Simulation summary

| crystal | symmetry | system | functional | remark | result |
|---|---|---|---|---|---|
| amorphous Si3N4 with 4.3 NH2 and 4.3 NH per nm² | - | reaction NH2* + H2O2 → OOH* + NH3 (surface group's replacement), 1.16 nm² cell | HSE06-D3(BJ)//r²SCAN+rVV10 | not checked against measurements; one patch of a glass that a learned potential made | energy change on reactant adsorption (adsorbed minus separated) -0.99 eV; net energy change from isolated reactants to isolated products at the most favorable site examined -0.63 eV |
| the reaction SiH2Cl2* → SiHCl2* + H* on Co/Si-terminated CoSi(100) precovered with 0.6 iPr-dad per nm² | - | 1.56 nm² cell, iPr-dad: 1,4-diisopropyl-1,4-diazabutadiene | harmonic transition-state theory on rev-vdW-DF2 | this method missed its lab check on clean surfaces' barriers | log10(k_rev/s⁻¹) at 300 °C, per site at unit coverages 9.4; log10 of the probability of reaction per impinging gas molecule at 300 °C, provided the layer does not block it 0.0 |
| Cu diffusion along the coincidence interface of Ru(0001) with Ta-terminated WC-type TaN(0001) | - | matched at 16:13 surface cells, rotated by 13.9°, TaN strained by 2.2% and 2.2% | PBEsol | the same calculation in r2SCAN missed its lab check; an idealized interface; metastable, as the host can rebuild around the defect | migration energy of the Cu–vacancy pair on Ru sites along [21̄1̄0] 2.50 eV; migration energy of the Cu–vacancy pair on Ru sites along [011̄0] 2.50 eV |
| Cl diffusion along the Σ11 (113)[1-10] symmetric tilt grain boundary in fcc Au | - | - | r²SCAN | this method missed its lab check | energy of Cl in the substitutional position above its ground-state configuration there 0.22 eV; energy of the Cl_Au–V_Au pair relative to the most stable Cl state there 0.00 eV; energy of the Cl interstitial/interstitialcy relative to the lowest-energy Cl configuration there 1.65 eV |
| GeTe | R3m | polar rhombohedral structure, in tension along [10-11], other stresses relaxed | RPBE | - | true axial stress σ_t under 1% tensile strain 0.19 GPa; true axial stress σ_t under 2.5% tensile strain 0.44 GPa; true axial stress σ_t under 5% tensile strain 0.67 GPa; true axial stress σ_t under 7.5% tensile strain 0.83 GPa; true axial stress σ_t under 8.8% tensile strain 0.86 GPa; true axial stress σ_t under 10% tensile strain 0.84 GPa |
| H atom trapped in an O vacancy in amorphous In-Ga-Sn-Zn oxide (In:Ga:Sn:Zn = 2:1:1:2) | - | charge 0, with H bonded to Ga at 1.58 Å, and 2.83 Å from the nearest O | r²SCAN | a learned potential made the glass | Bader atomic charge of H -0.44 e |
| H loss from Si₃H₈* to give SiH₃SiHSiH₃* and H* on the Si-terminated (110) facet of Mo₃Si already carrying 8.9 Cl adatoms per nm² | - | 1.35 nm² cell | RPBE//rev-vdW-DF2 | the layer rearranges into a higher form than its reference, and a lower one may exist; the saddle has no imaginary mode on a rigid slab; the barrier may be too low, as DFT didn't follow the whole path; the saddle is mainly another motion than the bond's breaking | E_a of the reverse step, with the products adsorbed apart as the reference 1.84 eV |
| Ga on Ru's site in amorphous Ru80P20 | - | mean over sites | RPBE on r²SCAN geometries | not checked against measurements; a learned potential made the glass | formation energy of the substitutional atom, bulk Ga and Ru references -0.57 eV |